{"formula": "orthorhombic La2Au3Ga", "sg": "Pmm2, orthorhombic", "xc": "DFT (r2SCAN)", "resistivity times mean free path along worst axis [×10⁻¹⁶ Ω m²]": 25.0}
{"formula": "orthorhombic YSb2", "sg": "Cmce, orthorhombic", "xc": "r2SCAN+rVV10", "resistivity times mean free path along worst axis [×10⁻¹⁶ Ω m²]": 137}
{"formula": "Ca4PtAgAu2", "sg": "R-3m", "xc": "DFT (r2SCAN)", "resistivity times mean free path along worst axis [×10⁻¹⁶ Ω m²]": 11.9}
{"formula": "InBi4", "sg": "C2/m", "xc": "r2SCAN+rVV10", "resistivity times mean free path along worst axis [×10⁻¹⁶ Ω m²]": 26.3}
{"formula": "tetragonal SrAg2Si2", "sg": "P4/nmm, tetragonal", "xc": "DFT (r2SCAN)", "resistivity times mean free path along worst axis [×10⁻¹⁶ Ω m²]": 20.0}
{"formula": "orthorhombic CaIrAl2", "sg": "Pnma, orthorhombic", "xc": "DFT (r2SCAN)", "resistivity times mean free path along worst axis [×10⁻¹⁶ Ω m²]": 93.4}
{"formula": "rhombohedral Hf3ZrMn8", "sg": "R3m, rhombohedral", "xc": "DFT (r2SCAN)", "resistivity times mean free path along worst axis [×10⁻¹⁶ Ω m²]": 26.0, "spin polarisation of current [%]": 12}
{"formula": "monoclinic Zr6C5O", "sg": "C2/m, monoclinic", "xc": "DFT (r2SCAN)", "resistivity times mean free path along worst axis [×10⁻¹⁶ Ω m²]": 18.1}
{"formula": "triclinic Sr4Ru4O11", "sg": "P1, triclinic", "xc": "DFT (r2SCAN)", "resistivity times mean free path along worst axis [×10⁻¹⁶ Ω m²]": 119, "spin polarisation of current [%]": -100}
{"formula": "LaCoN", "sg": "P42/mmc", "xc": "DFT (r2SCAN)", "resistivity times mean free path along worst axis [×10⁻¹⁶ Ω m²]": 970}
{"formula": "trigonal Ta5Mo4", "sg": "P-3m1, trigonal", "xc": "DFT (r2SCAN)", "resistivity times mean free path along worst axis [×10⁻¹⁶ Ω m²]": 8.97}
{"formula": "PdTe2", "sg": "P-3m1", "xc": "r2SCAN+rVV10", "resistivity times mean free path along worst axis [×10⁻¹⁶ Ω m²]": 15.2}
{"formula": "orthorhombic Sr3Rh2Zn2", "sg": "Pbcm, orthorhombic", "xc": "DFT (r2SCAN)", "resistivity times mean free path along worst axis [×10⁻¹⁶ Ω m²]": 45.3}
{"formula": "orthorhombic Y2FeRhGa4", "sg": "Amm2, orthorhombic", "xc": "DFT (r2SCAN)", "resistivity times mean free path along worst axis [×10⁻¹⁶ Ω m²]": 42.9}
{"formula": "rhombohedral Ca3AgZn8", "sg": "R3m, rhombohedral", "xc": "DFT (r2SCAN)", "resistivity times mean free path along worst axis [×10⁻¹⁶ Ω m²]": 15.3}
{"formula": "hexagonal AgAl", "sg": "P-6m2, hexagonal", "xc": "DFT (r2SCAN)", "resistivity times mean free path along worst axis [×10⁻¹⁶ Ω m²]": 13.8}
{"formula": "CoIr2", "sg": "Cmcm", "xc": "DFT (r2SCAN)", "resistivity times mean free path along worst axis [×10⁻¹⁶ Ω m²]": 14.2}
{"formula": "monoclinic ZrAu6Ga", "sg": "C2/m, monoclinic", "xc": "DFT (r2SCAN)", "resistivity times mean free path along worst axis [×10⁻¹⁶ Ω m²]": 41.8}
{"formula": "tetragonal Zr2Ta2Rh", "sg": "I4/mmm, tetragonal", "xc": "DFT (r2SCAN)", "resistivity times mean free path along worst axis [×10⁻¹⁶ Ω m²]": 20.7}
{"formula": "tetragonal Ta2Au", "sg": "I4/mmm, tetragonal", "xc": "DFT (r2SCAN)", "resistivity times mean free path along worst axis [×10⁻¹⁶ Ω m²]": 14.9}
{"formula": "hexagonal SmPdP", "sg": "P63/mmc, hexagonal", "xc": "DFT (r2SCAN)", "resistivity times mean free path along worst axis [×10⁻¹⁶ Ω m²]": 63.5}
{"formula": "rhombohedral Zn4TlP3", "sg": "R-3m, rhombohedral", "xc": "DFT (r2SCAN)", "resistivity times mean free path along worst axis [×10⁻¹⁶ Ω m²]": 225}
{"formula": "Ca2GaSn4", "sg": "I4/mmm", "xc": "DFT (r2SCAN)", "resistivity times mean free path along worst axis [×10⁻¹⁶ Ω m²]": 23.6}
{"formula": "U4As3N4", "sg": "Amm2", "xc": "DFT (r2SCAN)", "resistivity times mean free path along worst axis [×10⁻¹⁶ Ω m²]": 77.3, "spin polarisation of current [%]": -64}